When an O atom (bonded to 2 Ga and 2 Zn; to 2 Ga and 1 Zn without the defect; 3.35 Å from the defect) at interstitial H (charge -1; as a hydroxyl; nearest metals Ga at 2.4 Å, Ga at 2.4 Å, Zn at 2.6 Å, Zn at 3.1 Å and Zn at 3.1 Å) in glassy InGaZnO4 is calculated with r²SCAN (remark: such values missed their lab check; a learned potential made the glass; metals trap two of the electrons, and in HSE06 such forms are almost never as stable as charge +1; includes a lasting rearrangement of the glass), the quadrupole coupling C_Q of ¹⁷O is -3.41 MHz and the field-gradient asymmetry η is 0.60.